{"formula": "CuB6S3", "sg": "F4132", "xc": "r2SCANh", "magnetic moment [μB per atom]": 0.0}
{"formula": "K4CuInTe4", "sg": "I222", "xc": "r2SCAN+rVV10", "magnetic moment [μB per atom]": 0.0}
{"formula": "KCuFe2O4", "sg": "P-3m1", "xc": "r2SCAN+U", "magnetic moment [μB per atom]": 0.0}
{"formula": "GdNb2BeB5", "sg": "P6_3/mmc", "xc": "DFT (r2SCAN)", "magnetic moment [μB per atom]": 0.8}
{"formula": "KTlOF2", "sg": "P4/mmm", "xc": "DFT (r2SCAN)", "magnetic moment [μB per atom]": 0.0}
{"formula": "TaMnCoAl", "sg": "F-43m", "xc": "DFT (r2SCAN)", "magnetic moment [μB per atom]": 0.0}
{"formula": "Cs3Mn2Cl9", "sg": "P1", "xc": "r2SCAN+U+rVV10", "magnetic moment [μB per atom]": 0.0}
{"formula": "Ta3S4", "sg": "P6_3/mmc", "xc": "r2SCAN+rVV10", "magnetic moment [μB per atom]": 0.0}
{"formula": "Pa3Ge7Si2", "sg": "P4/mmm", "xc": "DFT (r2SCAN)", "magnetic moment [μB per atom]": 0.0}
{"formula": "KMn(CO3)2", "sg": "P-1", "xc": "r2SCAN+U", "magnetic moment [μB per atom]": 0.0}
{"formula": "RbLuTiO4", "sg": "P4/nmm", "xc": "DFT (PBE)", "magnetic moment [μB per atom]": 0.0}
{"formula": "Ce2Mn2Cu6Zn9", "sg": "R-3m", "xc": "DFT (r2SCAN)", "magnetic moment [μB per atom]": 0.0}
{"formula": "Si2O3Br2", "sg": "R3", "xc": "DFT (r2SCAN)", "magnetic moment [μB per atom]": 0.0}
{"formula": "Cs3LuF6", "sg": "P2_1/c", "xc": "DFT (r2SCAN)", "magnetic moment [μB per atom]": 0.0}
{"formula": "HgSc(CO3)2", "sg": "R-3", "xc": "DFT (r2SCAN)", "magnetic moment [μB per atom]": 0.0}
{"formula": "PbSnSeS", "sg": "Pmn21", "xc": "r2SCAN+rVV10", "magnetic moment [μB per atom]": 0.0}
{"formula": "Np3Ir4Ge4", "sg": "Immm", "xc": "DFT (r2SCAN)", "magnetic moment [μB per atom]": 0.3}
{"formula": "KTiNbO5", "sg": "P21/m", "xc": "DFT (r2SCAN)", "magnetic moment [μB per atom]": 0.0}
{"formula": "AgLa2MnO6", "sg": "P2_1/c", "xc": "DFT (PBE)", "magnetic moment [μB per atom]": 0.2}
{"formula": "BaPbCo2O6", "sg": "P312", "xc": "r2SCAN+U", "magnetic moment [μB per atom]": 0.0}
{"formula": "Ti4H3", "sg": "Pm-3m", "xc": "DFT (PBE)", "magnetic moment [μB per atom]": 0.0}
{"formula": "BaFeCu5As2", "sg": "Pmm2", "xc": "r2SCAN+rVV10", "magnetic moment [μB per atom]": 0.0}
{"formula": "Li3Co2Fe2O8", "sg": "C2/m", "xc": "PBE+U", "magnetic moment [μB per atom]": 0.0}
{"formula": "Rb2CrW2O8", "sg": "C2/m", "xc": "DFT (r2SCAN)", "magnetic moment [μB per atom]": 0.0}
{"formula": "SiO2", "sg": "I4/mcm", "xc": "r2SCAN0", "magnetic moment [μB per atom]": 0.0}
{"formula": "Hf12Ta2Sn", "sg": "R-3", "xc": "DFT (r2SCAN)", "magnetic moment [μB per atom]": 0.0}
{"formula": "MgVO3", "sg": "P-1", "xc": "DFT (r2SCAN)", "magnetic moment [μB per atom]": 0.0}
{"formula": "EuGe2", "sg": "P-3m1", "xc": "DFT (r2SCAN)", "magnetic moment [μB per atom]": 0.0}
{"formula": "ordered HfBr1.5Cl1.5", "sg": "Pmmn", "xc": "r2SCAN+rVV10", "magnetic moment [μB per atom]": 0.0}
{"formula": "MgFeInS4", "sg": "P21/m", "xc": "DFT (r2SCAN)", "magnetic moment [μB per atom]": 0.0}
{"formula": "Ba2GdBiO6", "sg": "R-3", "xc": "DFT (r2SCAN)", "remark": "the magnetic order is undecided", "magnetic moment [μB per atom]": 0.0}
{"formula": "KNaMg2F6", "sg": "Fm-3m", "xc": "DFT (r2SCAN)", "magnetic moment [μB per atom]": 0.0}